First-principles data

crystal  case  functional  remark  enthalpy at 298 K with respect to the infinitely separated reactants [kJ mol⁻¹]
post-reaction adduct of the vapor-phase protonolysis ReF₆ + (CH₃)₂NNH₂ → Re(CH₃N(CH₃)NH)F₅ + HF  S = 1/2  PW6B95-D3(BJ)//ωB97X-D3(BJ)  not checked against measurements; strong spin-orbit coupling is left out  -140.7
initial complex formed between RhCl₃ and PH₃ in the gas phase before the oxidative-addition step that yields RhH(PH₂)Cl₃  singlet spin state  r²SCAN-D4//ωB97X-D3(BJ)  not checked against measurements; a ground state's spin is unsure  -188.9
reactant complex of the gas-phase protolysis MoO2(acac)2 + HCOOH → MoO2(HCOO)(acac) + Hacac  singlet; Hacac: acetylacetone (enol), acac: acetylacetonate  PBE0-D3(BJ)//ωB97X-D3(BJ)  not checked against measurements  -49.2
reactant complex of the gas-phase protolysis Rh(C2H4)2Cp + HBr → Rh(C2H4)2Br + CpH  singlet spin state  PBE0-D3(BJ)//ωB97X-D3(BJ)  not checked against measurements  -32.9
reactant complex of the gas-phase abstraction Ir(EtCp)(CO)2 + NH2 → Ir(cyclo[C(CHCH3)CHCHCHCH])(CO)2 + NH3  S = 1/2  r²SCAN-D4//ωB97X-D3(BJ)  not checked against measurements  -21.4
pre-reactive complex for gas-phase ligand exchange between PtF₆ and SiH₃N(CH₃)₂ to give Pt(N(CH₃)₂)F₅ and SiH₃F  spin multiplicity 3  ωB97M-V//ωB97X-D3(BJ)  not checked against measurements; strong spin-orbit coupling is left out  -283.4
complex of Co(SiCl₃)(CO)₃ with CH₃CHCH₂ resulting from gas-phase silyl group transfer between Co(CH₂CHCH₂)(CO)₃ and SiHCl₃  singlet spin state  r²SCAN-D4//ωB97X-D3(BJ)  not checked against measurements  -82.3
ScBr₃·(CH₃)₂NNH₂ adduct preceding gas-phase protolysis to Sc(CH₃N(CH₃)NH)Br₂ and HBr  singlet spin state  PW6B95-D3(BJ)//ωB97X-D3(BJ)  not checked against measurements  -181.9